otherwise uncovered (110) surface of In0.5Ga0.5As, reaction CH3* + H* → CH4(g) (recombinative desorption) at two bonded surface atoms (Ga-CH3 and As-H), surface supercell of 1.46 nm²
functional: HSE06-D3(BJ)//r²SCAN+rVV10
remark: r2SCAN+rVV10 missed its lab check on barriers; a higher saddle may lie on the way; one random arrangement of the alloy
activation energy: 1.57 eV
backward barrier from the adsorbed products: 1.96 eV

Si(100)-(2×1), with one Cl on each dimer atom, reaction SiHCl3 → SiHCl2* + Cl* (opening one of the surface's Si-Si bonds), 1.18 nm² cell
functional: optB88-vdW//r²SCAN+rVV10
remark: r2SCAN+rVV10 missed its lab check on barriers; a higher saddle may lie on the way; an unconfirmed saddle
E_a from the adsorbed state: 3.12 eV
ΔE‡ relative to the separated reactants: 2.74 eV

low-cristobalite SiO2(101) carrying 4.9 single silanol (≡Si–OH) sites per nm², etch step (*NH)(*O)2SiF + HF(g) + HF(g) → (*NH)(*O)SiF2 + *OH + HF(g) (HF breaking the Si-O back bond, with a second HF as the proton's relay; NH in place of one of the site's O neighbours), in-plane cell area of 1.63 nm²
functional: HSE06-D3(BJ)//r²SCAN+rVV10
remark: r2SCAN+rVV10 missed its lab check on barriers; a higher saddle may lie on the way
energy barrier from the adsorbed reactants to the transition state: 1.58 eV
saddle-point energy relative to the separated-reactant asymptote: 0.39 eV
backward barrier from the surface-bound products: 0.63 eV

Si(001) 2×1 surface, H-terminated away from the reaction site, with one C atom immediately beneath the site, reaction Ge2H6(g) → GeH3* + GeH3* (dissociative adsorption) at the two atoms of one dimer (bare Si and bare Si), surface supercell of 2.36 nm²
functional: rev-vdW-DF2//r²SCAN+rVV10
remark: r2SCAN+rVV10 missed its lab check on barriers; a lower path may exist
activation barrier from the adsorbed state: 0.81 eV
ΔE_TS with reactants at infinite separation as reference: 0.27 eV
reverse reaction barrier: 2.75 eV
overall barrier height, largest energy difference between any state and a later, higher one: 0.81 eV

amorphous Si3N4 with 4.3 F and 4.3 NH per nm², etch step (*N)2SiF2 + CHF3(g) → (*N)SiF3 + *N(CHF2) (CHF3 breaking the Si-N back bond; once the site has reacted with 1 HF), at the Si that starts bonded to F at 1.58, F at 1.58, N at 1.72 and N at 1.74 Å, whose 1.72 Å bond breaks, 1.16 nm² cell
functional: r²SCAN+rVV10
remark: this method missed its lab check on barriers; its edge-sharing tetrahedra may be unusually reactive; one patch of a glass that a learned potential made; one site of one small amorphous model; the surface is metastable, as it has a lower form
energy barrier from the adsorbed reactants to the transition state: 3.00 eV
saddle-point energy relative to the separated-reactant asymptote: 2.59 eV
activation energy of the reverse reaction: 3.38 eV
ΔE‡_overall (maximum of E_j − E_i with state j after state i): 3.00 eV

bare Cu(111) slab, reaction RuO4 → RuO4* (between the inhibitors) at a full inhibitor layer of butylamine (bound by BuNH2 → C4H10N* + ½ H2; 6.1 per nm²), supercell area of 1.48 nm²
functional: r²SCAN+rVV10
remark: not checked against measurements; the adsorbed precursor is ionized, so this holds only at about one per cell; the top may be a constrained point on the way into the layer
E_a from the adsorbed state: 1.25 eV

amorphous Al2O3 with 7.2 OH per nm², carrying the product of O-H* + Ru(tmm)(CO)3 → O-Ru(CO)3(tmm·H)*, reaction Ru(CO)3(tmm·H)* + H2 → RuH(CO)3* + tmm·H2, 1.11 nm² cell
functional: r²SCAN+rVV10
remark: not checked against measurements; one patch of a glass that a learned potential made; the precursor's own reaction is doubtful; the slab has a lower form
E_a from the adsorbed state: 1.40 eV
ΔE‡ relative to the separated reactants: 1.28 eV
reaction energy to the adsorbed products, relative to the separated reactants: -0.52 eV
overall reaction energy, separated reactants to separated products: 1.13 eV
ΔE, separated reactants → separated products, annealed surface: -0.58 eV
reaction energy for desorption of the gaseous product: 1.66 eV

clean (100) surface of TiN, reaction pyridine → C5H4N* + H* (by C-H scission, on the surface's metal atoms), supercell area of 1.16 nm²
functional: RPBE//r²SCAN+rVV10
remark: r2SCAN+rVV10 missed its lab check on barriers; its electronic state is in doubt
E_a from the adsorbed state: 0.64 eV
ΔE‡ relative to the separated reactants: 1.13 eV

clean GaP(110), reaction N (adatom) + P (top layer) → N (top layer) + P (adatom) (an adatom's exchange into the top layer), 1.25 nm² cell
functional: rev-vdW-DF2//r²SCAN+rVV10
remark: not checked against measurements
forward barrier from an intermediate state: 1.16 eV
activation energy of the reverse reaction starting from an intermediate: 1.02 eV

clean 2×1 two-atomic-layer Ge film on Si(001), reaction Si2H6(g) → SiH3* + SiH3* (dissociative adsorption; the two halves go to neighbouring atoms of two dimers in one row) at whichever two nearby dimer atoms give the lowest path (bare Ge and bare Ge), surface supercell of 2.36 nm²
functional: RPBE//r²SCAN+rVV10
remark: r2SCAN+rVV10 missed its lab check on barriers
activation barrier from the adsorbed state: 0.95 eV
ΔE_TS with reactants at infinite separation as reference: 1.17 eV
reverse reaction barrier: 1.87 eV
overall barrier height, largest energy difference between any state and a later, higher one: 1.17 eV

hydroxylated monoclinic HfO2(-111) surface with terminal and bridging OH densities of 2.3 and 2.3 nm⁻², respectively, reaction O-H* + O-HfI3* → (O)2HfI2* + HI (later ligand exchange; following O-H* + HfI4 → O-HfI3* + HI; the grafted Hf is bonded to two O and one OH of the surface), surface supercell of 1.31 nm²
functional: ωB97M-V//r²SCAN+rVV10
remark: r2SCAN+rVV10 missed its lab check on barriers
activation energy: 1.43 eV
backward barrier from the adsorbed products: 0.24 eV
E_a,overall incl. desorption (largest energy increase from any state to a later one): 2.07 eV

uncovered Rh(111) surface, reaction OH* → O* + H* (ligand's decomposition on a metal; following H2O → OH* + H), surface supercell of 0.99 nm²
functional: rev-vdW-DF2//r²SCAN+rVV10
remark: its electronic state is in doubt; r2SCAN+rVV10's magnetism here may be an artefact
activation energy: 1.03 eV
reverse reaction barrier: 1.25 eV

bare W(110) slab, reaction C5H13O2Si* + H2O → C5H14O3Si + H* at a full inhibitor layer of trimethoxy(propyl)silane (bound by Si(nPr)(OMe)3 → SiC5H13O2* + CH2O* + ½ H2; 2.0 per nm²), supercell area of 1.48 nm²
functional: RPBE//r²SCAN+rVV10
remark: r2SCAN+rVV10 missed its lab check on layers' densities and losses; a lower path may exist; other bonds change too; the reference surface relaxed to a lower form
E_a from the adsorbed state: 1.45 eV
ΔE‡ relative to the separated reactants: 1.68 eV

bare Mo(110) slab, reaction Si(nBu)(OH)3 → Si(nBu)(OH)2* + OH* (Si(nBu)(OH)3 = butyltrihydroxysilane), supercell area of 1.12 nm²
functional: rev-vdW-DF2//r²SCAN+rVV10
remark: r2SCAN+rVV10 missed its lab check on barriers
E_a from the adsorbed state: 0.16 eV
ΔE‡ relative to the separated reactants: -1.58 eV

amorphous phase of ZrSiO4, reaction Zr-O + H2O → Zr-OH + H-O of one molecule with one Zr-O bond, bond with the minimum transition-state energy among those sampled
functional: r²SCAN+rVV10
remark: barely checked against measurements; a learned potential made the glass; probably about 0.2 eV too low, to judge by coupled cluster on molecules; the search is unsure in glasses with a metal; the attacked bond doesn't fully break
barrier height from the molecule's lowest-energy configuration adjacent to the bond: 0.39 eV

CaF2(111), ligand transfer F* + BCl3 → Cl* + BFCl2, which hands Cl to a top Ca atom (originally bonded to 7 F), 1.52 nm² cell
functional: ωB97M-V//r²SCAN+rVV10
remark: r2SCAN+rVV10 missed its lab check on barriers; a lower path may exist; the saddle may be that of another motion
intrinsic activation energy (relative to the adsorbed reactant): 0.33 eV
saddle-point energy relative to the separated reactants: -0.99 eV
backward barrier from the adsorbed product state: 0.15 eV
E_a,overall (largest rise from any state to a later one, incl. desorption): 0.51 eV

Ge(100)-(2×1), with one Cl on each dimer atom, etch step (*Ge)GeCl3 → *GeCl + GeCl2(g) (GeCl2 leaving; once the site has reacted with 2 Cl2), 1.28 nm² cell
functional: HSE06-D3(BJ)//r²SCAN+rVV10 with a ωB97M-V cluster correction
remark: r2SCAN+rVV10 missed its lab check on barriers; includes the strain of a crowded layer
activation energy: 0.55 eV
backward barrier from the adsorbed product state: 0.75 eV

clean GaN(000-1) with a 2×2 Ga-adatom reconstruction, reaction AlCl3(g) → AlCl2* + Cl* (dissociative adsorption; AlCl2 goes to the N rest atom and Cl to the Ga adatom) at an adatom and the nearest rest atom (bare Ga and bare N), surface supercell of 1.05 nm²
functional: r²SCAN+rVV10
remark: this method missed its lab check on barriers
activation barrier from the adsorbed state: 0.64 eV
ΔE_TS with reactants at infinite separation as reference: -3.84 eV
reverse reaction barrier: 1.05 eV

amorphous MgSiO3, reaction Si-O + H2O → Si-OH + H-O of one molecule with one Si-O bond, mean over 3 typical bonds
functional: rev-vdW-DF2 on r²SCAN+rVV10 geometries
remark: barely checked against measurements; a learned potential made the glass; probably about 0.2 eV too low, to judge by coupled cluster on molecules; the search is unsure in glasses with a metal; at some sites the attacked bond doesn't fully break; includes the molecule's move from another atom, where it may react more easily
barrier height from the molecule's lowest-energy configuration adjacent to the bond: 1.88 eV

hydroxylated hexagonal La2O3(0001), with 10.0 OH per nm², reaction O-H* + AlCl3 → O-AlCl2* + HCl (first ligand exchange), 1.20 nm² cell
functional: ωB97M-V//r²SCAN+rVV10
remark: r2SCAN+rVV10 missed its lab check on barriers; the saddle may be that of another motion
forward barrier from an intermediate state: 1.34 eV
ΔE_TS with reactants at infinite separation as reference: -2.85 eV
activation energy of the reverse reaction starting from an intermediate: 1.04 eV
E_a,overall incl. desorption (largest energy increase from any state to a later one): 1.74 eV

AlN(0001) slab in which three of every four top aluminum atoms carry NH2 and the fourth carries NH3, reaction N-H* + MoCp2H2 → N-MoH2(C5H5)* + CpH (MoCp2H2 = bis(cyclopentadienyl)dihydridomolybdenum), supercell area of 1.00 nm²
functional: optB88-vdW//r²SCAN+rVV10
remark: r2SCAN+rVV10 missed its lab check on barriers; the polar slab has an unscreened field
E_a from the adsorbed state: 3.07 eV
ΔE‡ relative to the separated reactants: 2.27 eV